Compound & Symmetry & Case & Theory & Remark & Result & lab value \\
\hline
MnWP$_2$ & P6$_3$/mmc, No. 194 & - & DFT (r2SCAN) & - & average DOS within approximately ±0.2 eV of the Fermi level 0.437 states/eV per atom; highest spin magnetic moment among all atomic sites 2.621 μB & - \\
Rh$_2$Pd$_3$ & R$\bar{3}$m, No. 166 & pressurized to 6 GPa & DFT-PBEsol & - & average DOS within approximately ±0.2 eV of the Fermi level 1.662 states/eV per atom & - \\
Ti$_3$SSe$_3$Te$_2$ & P3m1, No. 156 & - & r²SCAN+D3(BJ) & - & average DOS within approximately ±0.2 eV of the Fermi level 0.338 states/eV per atom & - \\
AuAgBr$_5$ & C2/m, No. 12 & (100) biaxial strain, ε = +1.6% & HSE06+D3(BJ) & doubtful: the k-mesh, or the interpolation on it, may be too coarse & average DOS within approximately ±0.2 eV of the Fermi level 0.076 states/eV per atom & - \\
ZrVS$_3$Se & Pm, No. 6 & +0.75% uniaxial deformation along [010] & vdW-DF & - & average DOS within approximately ±0.2 eV of the Fermi level 0.545 states/eV per atom; electron spin polarization in an energy window around E$_F$ 89.86 %; highest spin magnetic moment among all atomic sites 1.177 μB & - \\
YSc$_2$Te$_3$ & P$\bar{3}$m1, No. 164 & - & DFT (r2SCAN) & - & average DOS within approximately ±0.2 eV of the Fermi level 0.687 states/eV per atom & - \\
Ta2Cr & I4/mmm & +1% uniaxial strain along [110] & v2-sregTM & - & average DOS within approximately ±0.2 eV of the Fermi level 1.144 states/eV per atom; mean carrier speed at the Fermi energy 3.728 10⁵ m/s & - \\
Pt3FeNi4 & Pmm2 & - & hybrid DFT (HSE06) & - & average DOS within approximately ±0.2 eV of the Fermi level 0.355 states/eV per atom; electron spin polarization in an energy window around E$_F$ -36.32 %; highest spin magnetic moment among all atomic sites 3.564 μB & - \\
Sc$_5$CoGa$_4$ & P4/mmm, No. 123 & (001) in-plane biaxial strain of -3%, no out-of-plane cell relaxation & LDA (VWN) & - & average DOS within approximately ±0.2 eV of the Fermi level 0.465 states/eV per atom; electron spin polarization in an energy window around E$_F$ -0.41 %; highest spin magnetic moment among all atomic sites 0.559 μB & - \\
Sr2Pt6Si & C2/m & +3% uniaxial strain along [100], other dimensions held & DFT (r2SCAN) & - & average DOS within approximately ±0.2 eV of the Fermi level 0.309 states/eV per atom; total energy per atom referenced to zero strain 10.98 meV per atom; uniaxial stress (+ tensile, − compressive) 6.089 GPa & - \\
ZrZn$_2$Sb & I$\bar{4}$m2, No. 119 & - & DFT (r2SCAN) & - & average DOS within approximately ±0.2 eV of the Fermi level 0.343 states/eV per atom; mean carrier speed at the Fermi energy 5.610 10⁵ m/s & - \\
Y2Fe2In & Cmmm & +0.8% biaxial strain in the (010) plane & DFT-PBEsol & - & average DOS within approximately ±0.2 eV of the Fermi level 0.943 states/eV per atom; total energy per atom referenced to zero strain 1.141 meV per atom; average in-plane stress (σ$_{xx}$ + σ$_{yy}$)/2 (tensile > 0) 1.169 GPa & - \\
ZrNiGe$_4$ & P4/mmm, No. 123 & (001) biaxial strain, ε = -2% & DFT (LDA) & - & average DOS within approximately ±0.2 eV of the Fermi level 0.424 states/eV per atom & - \\
NbWCo$_3$ & Cc, No. 9 & - & HISS & - & average DOS within approximately ±0.2 eV of the Fermi level 0.437 states/eV per atom & - \\
TaRhCoHg & I$\bar{4}$m2, No. 119 & - & DFT (LDA) & - & average DOS within approximately ±0.2 eV of the Fermi level 0.455 states/eV per atom; mean carrier speed at the Fermi energy 4.651 10⁵ m/s & - \\
Al$_5$Sn$_3$ & P4/mmm, No. 123 & - & TM & - & average DOS within approximately ±0.2 eV of the Fermi level 0.436 states/eV per atom & - \\
Ti6PdIn & Pm-3 & at 1.5 GPa & TM & - & average DOS within approximately ±0.2 eV of the Fermi level 1.282 states/eV per atom & - \\
Hg2ZnTe3 & I4/mmm & - & DFT (r2SCAN) & - & average DOS within approximately ±0.2 eV of the Fermi level 0.467 states/eV per atom & - \\
TiFeSn & P6$_3$/mmc, No. 194 & - & SCAN+rVV10 & - & average DOS within approximately ±0.2 eV of the Fermi level 0.760 states/eV per atom & - \\
SrGd2NiO5 & Immm & on the lattice of BaGd2NiO5 & DFT-PBEsol & - & average DOS within approximately ±0.2 eV of the Fermi level 0.291 states/eV per atom; electron spin polarization in an energy window around E$_F$ -62.08 %; highest spin magnetic moment among all atomic sites 6.771 μB & - \\
VMnIrNi & Pmmm, No. 47 & - & N12 & doubtful & average DOS within approximately ±0.2 eV of the Fermi level 0.836 states/eV per atom; mean carrier speed at the Fermi energy 3.197 10⁵ m/s; electron spin polarization in an energy window around E$_F$ 3.40 %; highest spin magnetic moment among all atomic sites 1.707 μB & - \\
CaP$_2$S$_4$ & I4/m, No. 87 & - & DFT (r2SCAN) & - & average DOS within approximately ±0.2 eV of the Fermi level 0.206 states/eV per atom & - \\
MnRu2Co3 & C2/m & - & DFT (r2SCAN) & - & average DOS within approximately ±0.2 eV of the Fermi level 0.837 states/eV per atom; electron spin polarization in an energy window around E$_F$ 5.08 %; highest spin magnetic moment among all atomic sites 3.642 μB & - \\
NbF$_4$ & I4/mmm, No. 139 & (001) biaxial strain, ε = +3% & HSE06+D3(BJ) & - & average DOS within approximately ±0.2 eV of the Fermi level 0.293 states/eV per atom; total energy per atom referenced to zero strain 23.16 meV per atom; average in-plane stress (σ$_{xx}$ + σ$_{yy}$)/2 (tensile > 0) 8.476 GPa & - \\
CoFe7 & Fm-3m & on the lattice of CoCu7 & rVV10 & - & average DOS within approximately ±0.2 eV of the Fermi level 1.346 states/eV per atom; electron spin polarization in an energy window around E$_F$ -60.12 %; highest spin magnetic moment among all atomic sites 2.589 μB & - \\
PdCuAsO & P4/nmm & +1.5% biaxial strain in the (001) plane & WC & - & average DOS within approximately ±0.2 eV of the Fermi level 0.538 states/eV per atom & - \\
UPd2Al3 & P6/mmm & - & r²SCAN-L & not the ground state & average DOS within approximately ±0.2 eV of the Fermi level 0.618 states/eV per atom; electron spin polarization in an energy window around E$_F$ 36.20 %; highest spin magnetic moment among all atomic sites 2.489 μB & ordered moment = 0.85 μB (hexagonal, for U) \\
FeMn$_4$Ni$_4$ & I4/mmm, No. 139 & - & DFT-PBEsol & not the ground state; doubtful & average DOS within approximately ±0.2 eV of the Fermi level 1.334 states/eV per atom & - \\
LuFeGe2 & Cmcm & -3% biaxial strain in the (001) plane & DFT-PBEsol & - & average DOS within approximately ±0.2 eV of the Fermi level 0.836 states/eV per atom; total energy per atom referenced to zero strain 9.235 meV per atom; average in-plane stress (σ$_{xx}$ + σ$_{yy}$)/2 (tensile > 0) -2.976 GPa & - \\
MoPtSe$_2$Te$_2$ & P$\bar{3}$m1, No. 164 & cell parameters taken from HfPtSe$_2$Te$_2$ & r²SCAN+rVV10 & doubtful: the average over energy may be far from the value at the Fermi level itself, and can even change the other way & average DOS within approximately ±0.2 eV of the Fermi level 0.423 states/eV per atom & - \\
TiTaCo & Fmmm, No. 69 & (010) biaxial strain, ε = +4.5% & AM05 & - & average DOS within approximately ±0.2 eV of the Fermi level 1.202 states/eV per atom & - \\
HfTiAg & I4mm, No. 107 & - & DFT (r2SCAN) & - & average DOS within approximately ±0.2 eV of the Fermi level 0.422 states/eV per atom; mean carrier speed at the Fermi energy 4.426 10⁵ m/s & - \\